Calculated properties

When C3Si2Ti in P63mc, No. 186 is calculated with r2SCAN meta-GGA, the minimum optical phonon frequency ω_min at the Γ point (imaginary modes negative) is 58.44 cm^-1, the orientation-averaged phonon thermal conductivity at 300 K is 128.4 W/(m K), the phonon thermal conductivity κph in the plane normal to c at 300 K is 164.8 W/(m K), the lattice thermal conductivity parallel to c (300 K) is 55.58 W/(m K) and the mean phonon thermal conductivity κph at 300 K, excluding phonon-isotope scattering is 145.0 W/(m K).
We ran HSE06 hybrid DFT on CSiVZr in P-3m1, No. 164 (in the TiVCSi lattice) and found that its calculated VBM–CBM gap is 0.00 eV.
When Cs2CaI3Cl in Immm is calculated with DFT (PBEsol), the transverse elastic wave velocity in the polycrystal is 1.224 km/s and the Debye characteristic temperature from elastic data is 115.4 K.
We ran DFT (PBEsol) on Hf2Al in P63/mmc and found that its ρλ figure of merit for basal-plane transport is 12.99 10⁻¹⁶ Ω m², its ρλ figure of merit for c-axis transport is 10.40 10⁻¹⁶ Ω m², its νH is 0.272, its longitudinal wave velocity of the polycrystalline aggregate is 4.309 km/s, its transverse elastic wave velocity in the polycrystal is 2.412 km/s and its Debye characteristic temperature from elastic data is 298.0 K.
When Cd3HgSTe3 in P3m1, No. 156 (-1% axial strain in the [11-20] direction) is calculated with r2SCAN meta-GGA, the average Poisson strain is 0.339 %.
We ran DFT (PBEsol) on Cs3AuC4N4 in R3c and found that its VRH shear modulus G is 2.93 GPa, its Young's modulus E in the Hill approximation is 8.09 GPa, its c11 is 13.44 GPa, its c12 is 7.31 GPa and its c13 is 12.09 GPa.
When Al3InSb5Tl in Imm2, No. 44 is calculated with r2SCAN meta-GGA (remark: without LO-TO splitting), the ω_max(Γ) is 322 cm^-1.
We ran BEEF-vdW on AgBr2Rb in R-3m, No. 166 and found that its formation enthalpy is -1.20 eV atom⁻¹.
When KRhS2 in P-3m1 is calculated with r2SCAN+D3(BJ)-ATM (remark: without LO-TO splitting), the ω_max(Γ) is 331 cm^-1.
When PtTiZr2 in P4/mmm, No. 123 is calculated with DFT (PBEsol), the minimum optical phonon frequency ω_min at the Γ point (imaginary modes negative) is 113.4 cm^-1.
We ran AM05 on LiAgO2 in C2/c and found that its hole effective mass (harmonic mean over directions) is 1.968 m0.
We ran SCAN on AlBAsSb in Pmm2 and found that its formation enthalpy is 0.12 eV atom⁻¹.